NbO (niobium monoxide) (Pm-3m, cubic), spin-unpolarized by r²SCAN → E_f -2.22 eV atom⁻¹; vs expt.: NbO (Pm-3m): formation enthalpy = -408.78 kJ/mol, or -2.1183 eV/atom (298 K)
SmOI (samarium oxide iodide) (P4/nmm, tetragonal) by HSE06+D3 → E_f -2.94 eV atom⁻¹